DFT results

W3TiC2Ge2 (P3m1), on the lattice of Nb3TiC2Ge2 by PET-MAD-S 1.6 (machine-learned potential) → shear modulus (Hill average) 73.70 GPa, Young's modulus (Hill average) 187.9 GPa, elastic constant C11 227.3 GPa, elastic constant C12 96.62 GPa, elastic constant C13 101.5 GPa, elastic constant C33 199.8 GPa
AlSc2CSn (P4/mmm) by PET-OMAD-S (machine-learned potential) → shear modulus (Hill average) 69.89 GPa, Young's modulus (Hill average) 171.4 GPa, elastic constant C11 213.8 GPa, elastic constant C12 33.08 GPa, elastic constant C13 60.94 GPa, elastic constant C33 202.3 GPa
FeRuGa (P1) by MACE-MPA-0 (machine-learned potential) → shear modulus (Hill average) 51.08 GPa, Young's modulus (Hill average) 139.2 GPa, highest zone-centre vibration of the computed cell 252.9 cm⁻¹, energy relative to the Amm2 order 16.67 meV/atom, Poisson's ratio (Hill average) 0.363, longitudinal speed of sound in a polycrystal 5.035 km/s
NiAs-type scandium monotelluride by PET-OMat-S (machine-learned potential) → shear modulus (Hill average) 31.53 GPa, Young's modulus (Hill average) 81.35 GPa, elastic constant C11 88.70 GPa, elastic constant C12 38.90 GPa, elastic constant C13 59.13 GPa, elastic constant C33 100.5 GPa
LaRuC2 (P4_1) by PET-OMAD-S (machine-learned potential) → shear modulus (Hill average) 41.14 GPa, Young's modulus (Hill average) 113.8 GPa, energy relative to the Cmcm structure 55.60 meV/atom, Poisson's ratio (Hill average) 0.383, longitudinal speed of sound in a polycrystal 5.401 km/s, transverse speed of sound in a polycrystal 2.354 km/s
ZnCuAg3 (Cm) by PET-MAD-S 1.6 (machine-learned potential) → shear modulus (Hill average) 28.21 GPa, Young's modulus (Hill average) 77.10 GPa, Poisson's ratio (Hill average) 0.367, longitudinal speed of sound in a polycrystal 3.717 km/s, transverse speed of sound in a polycrystal 1.706 km/s, elastic Debye temperature 229.5 K
Hf4CrN5 (R-3m) by PET-OMat-S (machine-learned potential) → shear modulus (Hill average) 139.3 GPa, Young's modulus (Hill average) 352.1 GPa, elastic constant C11 441.4 GPa, elastic constant C12 152.3 GPa, elastic constant C13 171.8 GPa, elastic constant C33 363.6 GPa
Cs3Au2I (P4/mmm) by MACE-MPA-0+D3(BJ) (machine-learned potential) → shear modulus (Hill average) 7.90 GPa, Young's modulus (Hill average) 20.03 GPa, elastic constant C11 25.74 GPa, elastic constant C12 8.90 GPa, elastic constant C13 9.54 GPa, elastic constant C33 22.50 GPa
Mg2CdSn3O6 (Cm) by MACE-MPA-0+D3(BJ) (machine-learned potential) → shear modulus (Hill average) 20.93 GPa, Young's modulus (Hill average) 57.66 GPa, Poisson's ratio (Hill average) 0.378, longitudinal speed of sound in a polycrystal 4.690 km/s, transverse speed of sound in a polycrystal 2.080 km/s, elastic Debye temperature 269.0 K
CdGeCl6 (R-3) by SevenNet-0+D3(BJ) (machine-learned potential) → shear modulus (Hill average) 15.38 GPa, Young's modulus (Hill average) 39.48 GPa, elastic constant C11 46.43 GPa, elastic constant C12 17.70 GPa, elastic constant C13 21.22 GPa, elastic constant C33 65.30 GPa
Cu2HgGeSe3Te (Amm2) by PET-MAD-S 1.6 (machine-learned potential) → shear modulus (Hill average) 21.63 GPa, Young's modulus (Hill average) 57.51 GPa, highest zone-centre vibration of the computed cell 253.5 cm⁻¹, energy relative to the Cm order 5.436 meV/atom, Poisson's ratio (Hill average) 0.329, longitudinal speed of sound in a polycrystal 3.629 km/s
Mg2Ta2O7 (C2/m) by SevenNet-0 (machine-learned potential) → shear modulus (Hill average) 32.25 GPa, Young's modulus (Hill average) 87.28 GPa, Poisson's ratio (Hill average) 0.353, longitudinal speed of sound in a polycrystal 5.026 km/s, transverse speed of sound in a polycrystal 2.394 km/s, elastic Debye temperature 332.5 K